First-principles data

Compound	Case	Functional	Remark	Result
β-Si3N4(0001) covered with NH2 (6.0 nm⁻²) and NH (6.0 nm⁻²)	band of the antisymmetric Si-C stretch of CH3 bonded to Si (mixed with the rock of CH3 bonded to Si; the lower in wavenumber of 2 such; one mode per cell) at the reacting site after the step N-H* + SiMe2(NMe2)2 → N-SiMe2(NMe2)* + HNMe2, in-plane cell area of 1.5 nm²	PBEsol	the product may have lower forms	average bond length for the stretching mode 1.877 Å
hydroxylated α-Al2O3(0001) with a bridging OH density of 15.3 nm⁻²	band of the antisymmetric Hf-O stretch of O bonded to two Al and Hf (mixed with the bend of OH bonded to two Al; skeletal bend at Al bonded to six O; the lower in wavenumber of 2 such; one mode per cell) at the reacting site after the step O-H* + (O)2HfCl2* → (O)3HfCl* + HCl (earlier: HfCl4 binds at O-H and loses Cl as HCl, then the grafted group loses Cl as HCl to another O-H), in-plane cell area of 1.4 nm²	r²SCAN+rVV10	the product may have lower forms	average bond length for the stretching mode 1.923 Å; longitudinal interatomic force constant (Cartesian IFC) of the bond 22.9 eV/Å²
α-cristobalite SiO2(101) slab bearing 4.9 single silanols (≡Si-OH) per square nanometer of surface	band of the O-H stretch of hydrogen-bonded OH bonded to Si (2 modes per cell) at the reacting site before the step Hf-O-H* + TiCl4 → Hf-O-TiCl3* + HCl (earlier: HfCl4 binds at O-H and loses Cl as HCl, then H2O replaces the grafted group's Cl with OH, releasing HCl (three times)), in-plane cell area of 1.6 nm²	PBEsol	-	average bond length for the stretching mode 1.004 Å
uncovered (110) face of copper	band of the symmetric Si-C stretch of CH3 bonded to Si (one mode per cell) at the reacting site after the step SiMe3(NMe2) → SiMe3* + NMe2*, in-plane cell area of 1.1 nm²	r²SCAN+rVV10	the product may have lower forms	average bond length for the stretching mode 1.888 Å; longitudinal interatomic force constant (Cartesian IFC) of the bond 12.9 eV/Å²
amorphous HfO2 with 6.7 OH/nm²	band of the Si-O stretch of O bonded to Hf and Si (one mode per cell) at the reacting site after the step O-H* + SiMe3(NMe2) → O-SiMe3* + HNMe2, in-plane cell area of 1.2 nm²	PBEsol	one small patch, and a learned potential made the glass; the product may have lower forms	average bond length for the stretching mode 1.643 Å
amorphous InGaZnO4 with 6.9 OH/nm²	band of the antisymmetric C-H stretch of CH3 bonded to Al (2 modes per cell) at the reacting site before the step O-AlMe(OiPr)* + H2O → O-Al(OH)(OiPr)* + CH4 (earlier: AlMe2(OiPr) monomer binds at O-H and loses Me as CH4), in-plane cell area of 1.2 nm²	rev-vdW-DF2	one small patch, and a learned potential made the glass	average bond length for the stretching mode 1.103 Å
hydroxylated MgO(111), with 13.1 bridging OH per nm²	band of the O-H stretch of weakly hydrogen-bonded OH bonded to Hf and three Mg (the lower in wavenumber of 2 such; one mode per cell) at the reacting site after the step O-H* + Hf(NMe2)4 → O-Hf(NMe2)3* + HNMe2, 0.9 nm² cell	PBEsol	the product may have lower forms	average bond length for the stretching mode 0.978 Å
uncovered (0001) face of ruthenium	band of the symmetric Ru-F stretch of F bonded to three Ru (one mode per cell) at the reacting site before the step F* + SiF3* → SiF4 (earlier: SiF4 dissociates at its bond to F), in-plane cell area of 1.0 nm²	r²SCAN+rVV10	-	average bond length for the stretching mode 2.247 Å; longitudinal interatomic force constant (Cartesian IFC) of the bond 2.1 eV/Å²
uncovered (111) face of iridium	band of the symmetric C-H stretch of CH3 bonded to Pt (3 modes per cell) at the reacting site after the step Pt(MeCp)Me3 → C9H15Pt* + H* (Pt(MeCp)Me3 dissociates at a C-H bond of the ring's methyl), in-plane cell area of 1.0 nm²	r²SCAN+rVV10	the product may have lower forms	average bond length for the stretching mode 1.092 Å; longitudinal interatomic force constant (Cartesian IFC) of the bond 30.6 eV/Å²
TiN(100), clean surface	band of the Mo-Cl stretch of Cl bonded to Mo and Ti (mixed with the motion of the slab's own bonds; 2 modes per cell) at the reacting site after the step MoO2Cl2 → MoO2Cl* + Cl*, in-plane cell area of 1.2 nm²	r²SCAN+rVV10	the product may have lower forms	average bond length for the stretching mode 2.401 Å; longitudinal interatomic force constant (Cartesian IFC) of the bond 8.4 eV/Å²
Si(001)-(2×1) slab with the remaining surface sites passivated by hydrogen	band of the O-H stretch of OH bonded to Si (one mode per cell) at the reacting site after the step H2O(g) → OH* + H* (at the two atoms of one dimer (bare Si and bare Ge)), in-plane cell area of 2.4 nm²	r²SCAN+rVV10	the product may have lower forms	average bond length for the stretching mode 0.961 Å; longitudinal interatomic force constant (Cartesian IFC) of the bond 50.2 eV/Å²
uncovered (111) face of rhodium	band of the antisymmetric C-H stretch of CH3 bonded to N (2 modes per cell) at the reacting site before the step NMe2* + H* → HNMe2 (earlier: HNMe2 dissociates at a bond to H), in-plane cell area of 1.0 nm²	rev-vdW-DF2	-	average bond length for the stretching mode 1.106 Å